Simulation summary

Q: What does r2SCAN+U give for PdCoRb2O4 (space group Amm2, #38)?
A: The avg. Bader charge (Rb) is 0.87 e, the avg. Bader charge (Co) is 1.50 e, the avg. Bader charge (Pd) is 0.84 e and the avg. Bader charge (O) is -1.02 e.